First-principles data

Formula  Symmetry  System  Method  Remark  Result
tetragonal Sr₄Sb₂Te  I4̄2d, No. 122  temperature: 300  derived from AMSET without the carriers' screening of phonons (r²SCAN's bands fitted to HSE06's, with spin-orbit coupling), and from the phonons' Boltzmann equation (r²SCAN+rVV10)  -  maximum figure of merit zT under electron doping at 300 K based on the computed lattice thermal conductivity 0.20
orthorhombic BeSiO₃  Ibam, No. 72  -  DD-RSH-CAM  -  calculated minimum direct energy gap less the fundamental gap with the dielectric-dependent range-separated hybrid DD-RSH-CAM 0.18 eV
orthorhombic Ga₃AlO₆  Pna2₁, No. 33  -  r2SCAN meta-GGA  -  V/N 9.9 Å^3/atom
tetragonal RuOsGa₂Al₂  P4/mmm, No. 123  -  r2SCAN meta-GGA  -  V/N 13.8 Å^3/atom
HfTi4Mo3  R-3m  -  r2SCAN meta-GGA  the magnetic order is undecided  maximum atomic magnetic moment μ_max 0.37 μB; μ_0M 0.00 T; Fermi-level spin polarization magnitude 0.00 %; min(E_non-FM) − E_FM -1 meV per magnetic atom
orthorhombic RbCu₂I₃  Cmcm, No. 63  -  r²SCAN+rVV10  -  bulk modulus K 18 GPa
orthorhombic SnGe₃O₈  Cmmm, No. 65  -  HSE06 hybrid DFT  -  calculated min. direct gap 3.27 eV; calculated band gap with SOC 3.27 eV
orthorhombic BaMgPt₂O₆  Pnma, No. 62  (001) slab  r2SCAN meta-GGA  -  specific surface energy 0.91 J m-2
Ta2O3F3  I213  -  r2SCAN meta-GGA  -  transport spin polarization (negative if minority spins dominate) 96 %; minimum plasma frequency over all directions 2.33 eV; ω_p (maximum over directions) 2.33 eV; bulk resistivity times mean free path, ρ_0λ 36.8 10⁻¹⁶ Ω m²; ρλ along the best axis 36.8 10⁻¹⁶ Ω m²; resistivity × electron MFP, worst axis 36.8 10⁻¹⁶ Ω m²
tetragonal HfZrAl₆  I4mm, No. 107  -  DFT (PBEsol)  -  ΔH_f -0.46 eV per atom
orthorhombic PtGeTe  Pca2₁, No. 29  -  DFT (PBEsol)  -  ΔH_f -0.49 eV per atom
tetragonal Ga₂Te₅  I4/m, No. 87  temperature: 600, bands: hse06, carriers: electrons, doping: 19  r²SCAN's bands fitted to HSE06's (with spin-orbit coupling)  -  HSE06 band gap of the underlying bands, including spin–orbit coupling 1.44 eV
trigonal BaRe₂O₈  P31m, No. 157  -  r2SCAN meta-GGA  -  V/N 16.4 Å^3/atom
hexagonal Ti₂NbAlC₂  P6₃/mmc, No. 194  -  DFT (PBEsol)  -  ΔH_f -0.78 eV per atom
orthorhombic MnTiGeO₅  Pnma, No. 62  -  r²SCAN+U  -  bulk modulus K 119 GPa
HfSiOTe3  Cmmm  -  r2SCAN meta-GGA  -  high-frequency relative permittivity 8.74; lowest optical phonon frequency 43 cm-1; highest Γ-point phonon frequency including LO–TO splitting 791 cm-1; maximum principal refractive index n_max 3.04; maximum principal-axis Born charge Z* for Hf 7.45 e